* baddeleyite-type HfO2, Nb_Hf–V_O complex, charge 0, spin 1/2, on the O site with 4 Hf at a mean 2.20 Å, about C1 symmetry, nucleus: O with 1 Nb at 2.04 Å and 2 Hf at 2.05 to 2.11 Å, 2.04 Å from the atom with the most spin: HSE06 (remark: the sign means little, as η is near 1) quadrupole coupling eQVzz/h of ¹⁷O 1.57 MHz, field-gradient asymmetry η 0.91
* α-Al2O3, Hf_Al–O_i complex, charge 0, spin 1/2, about C1 symmetry, nucleus: O with 2 O at 1.88 to 2.12 Å, 2 Al at 1.89 to 1.91 Å and 1 Hf at 2.08 Å, part of the defect, 1.88 Å from the atom with the most spin: r²SCAN on HSE06 geometries (remark: this charge is never the stable one) quadrupole coupling eQVzz/h of ¹⁷O -6.01 MHz, net spin on the atom (in its Voronoi cell) 0.398 electrons
* baddeleyite (ZrO2), Mg_Zr–H_i complex, charge 0, spin 1/2, about C1 symmetry, nucleus: O with 1 Mg at 2.12 Å and 3 Zr at 2.15 to 2.26 Å, 2.61 Å from the atom with the most spin: PBEsol on HSE06 geometries (remark: this charge is never the stable one; the sign means little, as η is near 1) quadrupole coupling eQVzz/h of ¹⁷O -0.93 MHz